[PBEsol ΔSCF on r2SCAN+rVV10 geometries] non-crystalline HfO2 carrying 6.7 OH per nm² of surface, surface Hf atom (bonded to 6 O, and to N of the adsorbate; 3.3 Å below the adsorbate-free surface's top heavy atom) beside intact adsorbed N2O, adsorbed at a surface density of 0.84 × 10¹⁴ per cm² (remark: its lab check passed, but had no case like this; one small patch, and a learned potential made the glass; less sure for a transition metal in a compound): ΔBE(Hf 4f7/2) vs. the substrate peak = 0.31 eV